Calculated properties

formula & symmetry & theory & magnetic moment [μB/atom] \\
\hline
MgNa$_{2}$Sn & P6$_{3}$/mmc, #194 & r²SCAN+rVV10 & 0.00 \\
InAsTe2 & R-3m & HSEsol & 0.00 \\
In$_{5}$Te$_{6}$ & R$\bar{3}$m, #166 & r²SCAN+rVV10 & 0.00 \\
HfTiN2 & P63/mmc & DFT-PBEsol & 0.00 \\
H$_{6}$N$_{2}$SrTe & C2/c, #15 & r²SCAN+rVV10 & 0.00 \\
Bi$_{2}$CoFeO$_{6}$ & R3, #146 & hybrid DFT (HSE06) & 0.00 \\
Al$_{3}$B$_{4}$W$_{4}$ & Immm, #71 & DFT-PBEsol & 0.00 \\
Pd4Cu5Ge & P-1 & DFT (r2SCAN) & 0.00 \\
GeLiMg$_{4}$Pd$_{4}$Sb$_{3}$ & R3m, #160 & DFT-PBEsol & 0.00 \\
Y3O2Cl & P63/mmc & DFT (r2SCAN) & 0.00 \\
AgCu2AsS4 & I-42m & hybrid DFT (HSE06) & 0.00 \\
ScZrTiB6 & P-6m2 & DFT (r2SCAN) & 0.00 \\
BiNbNiO$_{6}$Pb & R3, #146 & r²SCAN+U & 0.00 \\
V4P3S & Pmm2 & DFT (r2SCAN) & 0.00 \\
CuZnSn & F-43m & r²SCAN+rVV10 & 0.00 \\
CaLi$_{2}$Sn$_{2}$Te$_{4}$ & R3m, #160 & r²SCANh & 0.00 \\
Cl$_{2}$S$_{3}$Sc$_{4}$ & R$\bar{3}$m, #166 & DFT (r2SCAN) & 0.00 \\
Hf$_{6}$O & R$\bar{3}$, #148 & DFT (r2SCAN) & 0.00 \\
Be$_{3}$MoN$_{4}$ & P$\bar{4}$3m, #215 & DFT (r2SCAN) & 0.00 \\
IrSn$_{4}$ & P3$_{1}$21, #152 & DFT (r2SCAN) & 0.00 \\
La$_{2}$N$_{6}$Zr$_{3}$ & C2/m, #12 & hybrid DFT (HSE06) & 0.00 \\
Cl$_{3}$CsGe & P2$_{1}$/c, #14 & r²SCAN+rVV10 & 0.00 \\
O$_{7}$Pd$_{3}$Zn & R$\bar{3}$, #148 & DFT (r2SCAN) & 0.00 \\
Zr5Ti3Tc & R3 & DFT (r2SCAN) & 0.00 \\
La$_{5}$OSn$_{3}$ & I4/mcm, #140 & r²SCAN+rVV10 & 0.11 \\
Al$_{2}$OsPt & P4/mmm, #123 & DFT (r2SCAN) & 0.00 \\
Bi$_{3}$O$_{4}$Sr$_{2}$TeY$_{4}$ & P4/mmm, #123 & DFT (r2SCAN) & 0.00 \\
AlFeH$_{6}$Na & P4$_{2}$/mmc, #131 & r²SCAN+rVV10 & 0.00 \\
B$_{4}$Si$_{2}$Ti$_{4}$Zn & Cmmm, #65 & DFT (r2SCAN) & 0.00 \\
AlC$_{2}$Ti$_{2}$ & P$\bar{6}$m2, #187 & DFT (r2SCAN) & 0.00 \\
Cu$_{6}$HfTe$_{8}$W & F$\bar{4}$3m, #216 & hybrid DFT (HSE06) & 0.00 \\
CdCoCs$_{2}$O$_{4}$ & I$\bar{4}$, #82 & r²SCAN+U & 0.00 \\